{"formula": "CuPt3(110)", "sg": "P4/mmm", "case": "5.8 Å thick layer", "xc": "HSE06", "calculated band gap [eV]": 0.00}
{"formula": "BiCoCuSn(11-20)", "sg": "P3m1", "case": "6.1 Å thick layer", "xc": "HSE12", "calculated band gap [eV]": 0.00}
{"formula": "PtTi4Zn", "sg": "P4/mmm", "xc": "HSE06", "calculated band gap [eV]": 0.00}
{"formula": "FFeO3Te", "sg": "P2_1/c", "xc": "HSE12s", "remark": "not the ground state", "calculated band gap [eV]": 4.07}